Calculated properties

Q: What does r²SCAN+rVV10//rev-vdW-DF2 give for *BH2N(C(CH3)(NCH3))(CH3) → *Me-amd + *BH2 over Cu(111) (Me-amd: N,N'-dimethylacetamidinate) (remark: not checked against measurements)?
A: The reaction energy E_rxn, non-interacting separate adsorbates is 1.03 eV.

Task: estimate the optB88-vdW//rev-vdW-DF2 result for the reaction Mo(NH3)F2* → Mo(NH3)F* + F* on Mo/N-terminated β-Mo2N(001) (remark: this method puts whole depositions too far uphill).
Answer: reaction energy E_rxn, non-interacting separate adsorbates 0.66 eV

Q: What does HSE06-D3(BJ)//r²SCAN+rVV10 give for the etch step (*Ge)2GeH2 + H(g) → (*Ge)GeH3 + *Ge• (H• breaking the Ge-Ge back bond; once the site has reacted with 1 H2) on Si0.5Ge0.5(100)-(2×1), with one H on each dimer atom (1.22 nm² cell) (remark: not checked against measurements; one random arrangement of the alloy)?
A: The reaction energy ΔE_r from the isolated reactants to the product is -1.01 eV.

Task: estimate the rev-vdW-DF2 result for the reaction PO* → O* + P* on Rh(211) (remark: not checked against measurements).
Answer: reaction energy E_rxn, non-interacting separate adsorbates -0.12 eV

Task: estimate the rev-vdW-DF2 result for the reaction Ir(chd)* → Ir(cyclo[CH2CHCHCHCHCH])* + H* on Ir(211) (chd: 1,3-cyclohexadiene) (remark: this method puts whole depositions too far uphill).
Answer: reaction energy E_rxn, non-interacting separate adsorbates -0.58 eV

Task: estimate the optB88-vdW//r²SCAN+rVV10 result for the reaction N-H* + Ru(EtCp)(NC4H4) → N-Ru(EtCp)* + pyrrole (Ru(EtCp)(NC4H4) = (ethylcyclopentadienyl)(pyrrolyl)ruthenium) on amorphous Si3N4 with surface densities of 4.3 NH2 and 4.3 NH per nm² (1.16 nm² periodic slab model) (remark: not checked against measurements; its edge-sharing tetrahedra may be unusually reactive; one patch of a glass that a learned potential made; the slab has a lower form).
Answer: reaction energy to the adsorbed products, relative to the separated reactants -0.06 eV, overall energy change of reaction from isolated reactants to isolated products 1.20 eV and energy cost of desorbing the volatile by-product 1.26 eV

Task: estimate the r²SCAN+rVV10//rev-vdW-DF2 result for the reaction Sc(MeCp)2* → Sc(MeCp)* + (MeCp)* on Al/Sc-terminated Al3Sc(111) (remark: this method puts whole depositions too far uphill).
Answer: reaction energy E_rxn, non-interacting separate adsorbates -0.10 eV

Task: estimate the HSE06-D3(BJ)//r²SCAN+rVV10 result for the reaction Hf(NMe2)4 → Hf(NMe2)3* + NMe2* (Hf(NMe2)4 = tetrakis(dimethylamido)hafnium) at a full inhibitor layer of (dimethylamino)trimethylsilane (bound by SiMe3(NMe2) + H* → SiC3H9* + C2H7N; 2.7 per nm²) on OH-terminated a-MoO3 (4.1 OH/nm²) as a model for molybdenum native oxide (1.46 nm² periodic slab model) (remark: not checked against measurements; a surface atom is drawn up, over an unknown barrier; one patch of a glass that a learned potential made).
Answer: reaction energy to the adsorbed products, relative to the separated reactants -0.14 eV

Task: estimate the HSE06-D3(BJ)//r²SCAN+rVV10 result for the reaction Hf(NMe2)4 → HfC8H24N4(H)* (in which the surface's O-H bond parts, with what it took from the surface in brackets; Hf(NMe2)4 = tetrakis(dimethylamido)hafnium) at a full inhibitor layer of methanethiol (bound by MeSH + OH* → CH3S* + H2O; 3.3 per nm²), less one molecule per cell, on amorphous HfO2 with 6.7 OH/nm² (1.19 nm² periodic slab model) (remark: not checked against measurements; one patch of a glass that a learned potential made).
Answer: reaction energy to the adsorbed products, relative to the separated reactants -2.02 eV

Task: estimate the r²SCAN+rVV10 result for the reaction HfI4 → HfI4* (between the inhibitors) at a full inhibitor layer of (dimethylamino)trimethylsilane (bound by SiMe3(NMe2) → SiC5H14N* + ½ H2; 2.0 per nm²) on bare W(110) surface (1.48 nm² periodic slab model) (remark: not checked against measurements; other bonds change too; the inhibitors move aside, over an unknown barrier).
Answer: reaction energy to the adsorbed products, relative to the separated reactants -2.93 eV

Q: What does r²SCAN+rVV10 give for the reaction MoO2Cl* + H2 → MoHO2* + HCl on amorphous WO3 with 4.1 OH per nm² (a model of tungsten's native oxide), carrying the product of O-H* + MoO2Cl2 → O-MoO2Cl* + HCl (1.46 nm² periodic slab model) (remark: not checked against measurements; one patch of a glass that a learned potential made; the precursor's own reaction is doubtful)?
A: The reaction energy to the adsorbed products, relative to the separated reactants is 1.06 eV, the overall energy change of reaction from isolated reactants to isolated products is 1.40 eV, the ΔE, separated reactants → separated products, annealed surface is 1.20 eV and the energy cost of desorbing the volatile by-product is 0.34 eV.

Q: What does r²SCAN+rVV10//rev-vdW-DF2 give for the reaction cyclo[CCCCCH(O)CH]* → CCHCH(O)CCC* on Mo(110) (remark: not checked against measurements)?
A: The reaction energy E_rxn, non-interacting separate adsorbates is -0.93 eV.

Q: What does rev-vdW-DF2 give for the reaction CH2CHCH* → CHCHCH* + H* on Co/Si-terminated CoSi2(110) (remark: not checked against measurements)?
A: The reaction energy E_rxn, non-interacting separate adsorbates is -0.37 eV.

Task: estimate the rev-vdW-DF2//r²SCAN+rVV10 result for the reaction AcOH → C2H3O2* + H* (by C-H scission; AcOH = acetic acid) on clean (001) surface of C54-TiSi2 (1.57 nm² periodic slab model) (remark: not checked against measurements; other bonds change too; the slab has a lower form).
Answer: reaction energy to the adsorbed products, relative to the separated reactants -0.87 eV

Task: estimate the HSE06-D3(BJ)//r²SCAN+rVV10 result for the reaction O-H* + PH2(tBu) → O-PH2* + isobutane (PH2(tBu) = (tert-butyl)phosphine) on amorphous SiO2 with 4.1 OH/nm² (1.45 nm² periodic slab model) (remark: not checked against measurements; one patch of a glass that a learned potential made; the slab has a lower form).
Answer: overall energy change of reaction from isolated reactants to isolated products -0.45 eV

Q: What does RPBE//rev-vdW-DF2 give for the loss of one H atom from adsorbed CH2NC to the Co(0001) surface, leaving CHNC* and H* (remark: not checked against measurements)?
A: The reaction energy E_rxn, non-interacting separate adsorbates is 0.32 eV.

Task: estimate the r²SCAN+rVV10//rev-vdW-DF2 result for the reaction Ni(CH2CHCH2)(CH2CCH2)* → Ni(CH2CHCH2)* + CH2CCH2* on Ni-terminated δ-Ni2Si(100) (axes b < a < c) (remark: this method puts whole depositions too far uphill).
Answer: reaction energy E_rxn, non-interacting separate adsorbates -0.07 eV

Task: estimate the RPBE//rev-vdW-DF2 result for the reaction Si(CH3)2(N(C(CH3)(NCH3))(CH3))* → Me-amd* + Si(CH3)2* on Ru(0001) (Me-amd: N,N'-dimethylacetamidinate) (remark: not checked against measurements).
Answer: reaction energy E_rxn, non-interacting separate adsorbates -0.52 eV

Task: estimate the PBE0-D3(BJ) on r²SCAN+rVV10 geometries result for the reaction Al-N + HCl → Al-Cl + H-N of one molecule with one Al-N bond in vitreous AlN (at one representative 1.9 Å Al–N bond, attacked Al coordinated by 4 N, leaving N by 4 Al at 112°, 116° and 121° to that bond) (remark: the same calculation in r2SCAN+rVV10 missed its lab check on reaction energies; a learned potential made the glass; other bonds change too; the search is unsure in glasses with a metal; the molecule falls apart with no barrier; the attacked bond doesn't fully break).
Answer: ΔE_r with respect to the isolated gas molecule and the empty glass host (exothermic if < 0) 2.06 eV

Task: estimate the rev-vdW-DF2 result for the bond scission of adsorbed SiH2CH3 that gives CH3* and SiH2* on the Si-terminated (10-12) surface of TaSi2 (remark: not checked against measurements).
Answer: reaction energy E_rxn, non-interacting separate adsorbates 0.00 eV

Q: What does r²SCAN+rVV10 give for the reaction H* + H* → H2(g) (recombinative desorption) at neighbouring atoms of two dimers in one row (Si-H and Si-H) on otherwise clean pseudomorphic Si0.75Ge0.25(001)-2×1 on Si (−1.0% in-plane strain) (2.36 nm² simulation cell) (remark: not checked against measurements; one random arrangement of the alloy)?
A: The reaction energy ΔE_r to the isolated products is 1.78 eV, the ΔE_r to the adsorbed product state, prior to desorption is 1.71 eV and the energy needed to release the adsorbed product into the gas phase is 0.07 eV.

Q: What does optB88-vdW//rev-vdW-DF2 give for the surface reaction CNH2* → CNH* + H* on the Si-terminated MnP-type RhSi(011) surface (axes b < a < c) (remark: not checked against measurements)?
A: The reaction energy E_rxn, non-interacting separate adsorbates is -0.11 eV.

Q: What does RPBE//r²SCAN+rVV10 give for the reaction H2S(g) → SH* + H* (dissociative adsorption) at two atoms of one trimer (bare As and bare As) on clean InAs(111)B-2×2 (1.92 nm² cell) (remark: not checked against measurements; other bonds change too)?
A: The overall reaction energy, from the separated reactants to the product is 1.33 eV.

Task: estimate the optB88-vdW//rev-vdW-DF2 result for the reaction SiI3* → SiI2* + I* on Si-terminated ZrSi2(021) (axes c < a < b) (remark: not checked against measurements).
Answer: reaction energy E_rxn, non-interacting separate adsorbates -0.85 eV